Computed values

HSE06 hybrid DFT predicts that BaFeO$_{3}$H [Ima2, orthorhombic] has a calculated E$_{g}$ (direct) of 3.56 eV.
HSE06 hybrid DFT predicts that Ga$_{2}$GeSe [P-4m2, tetragonal] has a calculated band-gap energy of 0.83 eV.
r2SCAN meta-GGA predicts that V$_{2}$NpPoO$_{8}$ [Imm2, orthorhombic] has a formation enthalpy of -2.45 eV per atom.
r2SCAN+D4 predicts that Lu$_{3}$Te$_{4}$ [C2/m, monoclinic] has a formation enthalpy of -1.51 eV per atom.
r2SCAN+rVV10 predicts that Y(OH)F$_{2}$·H$_{2}$O [Pnma, orthorhombic] (orbitals: F H O Y) has a proportion of yttrium s states at the top of the valence band of a free-standing single layer of 0.0 %, an Y d character at the valence band maximum of the free-standing monolayer of 2 %, a monolayer CBM F(s) fraction of 3 %, a relative F-p weight at the conduction band edge of the isolated layer of 1 %, a monolayer CBM H(s) fraction of 46 % and a monolayer CBM O(s) fraction of 14 %.
r2SCAN meta-GGA predicts that Sr4Cr5O9 [Cmmm] has an average volume per atom of 13.5 Å³ per atom.
HSE06 hybrid DFT predicts that cupric selenide [C2/c, monoclinic] has a calculated band-gap energy of 0.00 eV.
r2SCAN+rVV10 predicts that H$_{6}$ONa$_{2}$F$_{6}$ [C2/m, monoclinic] has a mass per unit volume of 1.98 g/cm^3, an energy relative to competing phases of 32 meV/atom and an E$_{coh}$ per atom of 3.57 eV per atom.
r2SCAN+U predicts that VMnF$_{6}$ [P-1, triclinic] has a calculated E$_{g}$ (direct) of 1.10 eV.
r2SCAN meta-GGA predicts that CdMg3Sm2 [P4/mmm] (remark: 4f moments left out) has a net magnetization of 0.08 μB/atom.
HSE06 hybrid DFT predicts that Cs2CaScBr6 [P-6m2] has a calculated E$_{g}$ (direct) of 1.51 eV.
GGA-PBE gives Ni$_{2}$Mn$_{2}$N [I4/mmm, tetragonal] an average volume per atom of 10.7 Å³ per atom.
r2SCAN+rVV10 predicts that NiSe$_{4}$S$_{2}$Br$_{2}$ [P-1, triclinic] has a formation enthalpy of -0.13 eV per atom.
GGA-PBE predicts that Be$_{4}$Pt$_{2}$Ce [P4$_{2}$/mnm, tetragonal] has a net magnetization of 0.00 μB/atom.
r2SCAN meta-GGA gives RbLaRu2O6 [R32] a mass per unit volume of 7.01 g/cm^3, an E$_{coh}$ per atom of 5.29 eV per atom and a density of states at the Fermi energy of 0.26 per eV per atom.
r2SCAN meta-GGA gives Ga$_{4}$Ta$_{5}$U [P4/m, tetragonal] a maximum atomic magnetic moment μ$_{max}$ of 1.99 μB, a magnetic polarization J of 0.00 T, an unsigned degree of spin polarisation at E$_{F}$ of 0.0 % and a min(E$_{non}$-FM) − E$_{FM}$ of -14 meV per magnetic atom.
r2SCAN+rVV10 gives Cs3SbS2F4 [Pc] a mass per unit volume of 4.17 g/cm^3, an energy relative to competing phases of 47 meV/atom and an E$_{coh}$ per atom of 3.67 eV per atom.
r2SCAN+rVV10 predicts that Ba3Zr3O6N2 [C2/m] has a formation enthalpy of -3.06 eV per atom.
r2SCAN meta-GGA gives WC-type vanadium(III) nitride [P-6m2, hexagonal] a formation enthalpy of -1.35 eV per atom. Experimentally, VN (cubic, Fm-3m) has a formation enthalpy of -217 kJ/mol.
r2SCAN meta-GGA predicts that Ti$_{2}$LiB$_{5}$C [Amm2, orthorhombic] has an average volume per atom of 8.2 Å³ per atom.
r2SCAN meta-GGA gives RhRuFe$_{2}$ [Fm-3m, cubic] an average volume per atom of 13.4 Å³ per atom.
r2SCAN meta-GGA predicts that CeTi4Ru5 [P4/m] has a net magnetization of 0.00 μB/atom.
rev-vdW-DF2 predicts that AgLiBr$_{4}$ [C2/c, monoclinic] has a mass per unit volume of 4.59 g/cm^3.
HSE06 hybrid DFT gives PtCs$_{2}$P$_{6}$ [P-31m, trigonal] a calculated band-gap energy of 0.99 eV.
HSE06 hybrid DFT predicts that zincblende magnesium telluride has a calculated E$_{g}$ (direct) of 3.33 eV. In experiments on MgTe (F-43m), the band gap is 3.4 eV (zincblende, direct, low temperature).
GGA-PBE predicts that Be2BC [R-3m] has an average volume per atom of 6.7 Å³ per atom.
PBE0 gives BaSc2F8 [C2] a formation enthalpy of -4.15 eV per atom.
HSE06 hybrid DFT gives TcCsBr$_{3}$ [Pm-3m, cubic] an average volume per atom of 34.3 Å³ per atom.
HSE06 hybrid DFT gives AgTlS [Pnma, orthorhombic] a calculated E$_{g}$ (direct) of 1.08 eV.
HSE06 hybrid DFT gives half-Heusler PbPtHf [F-43m, cubic] a calculated band-gap energy of 1.02 eV.
r2SCAN meta-GGA predicts that ordered Ba$_{0.5}$Ca$_{0.5}$Cu$_{4}$ [P6/mmm, hexagonal] has a bulk modulus B of 54 GPa.
GW (G0W0@r2SCAN) gives scheelite hafnium germanate a calculated band-gap energy of 6.86 eV.